{"formula": "wurtz-stannite Cu2CdSiS4", "xc": "a calculation of effective masses (r2SCAN on HSE06's structure, without spin-orbit coupling)", "splitting between the spin-up and spin-down valence band maxima [eV]": 0.00, "direction-averaged effective mass of electrons or holes, whichever is heavier (r2SCAN) [mₑ]": 1.24}
{"formula": "HfSe2S", "sg": "P2_1/m", "xc": "a calculation of effective masses (r2SCAN on HSE06+D3's structure, without spin-orbit coupling)", "splitting between the spin-up and spin-down valence band maxima [eV]": 0.00}